compound	space group	method	remark	hole mass (harmonic mean over directions) [m_e]
orthorhombic Sr2HfZrO6	Pmma	DFT-PBEsol	doubtful	2.250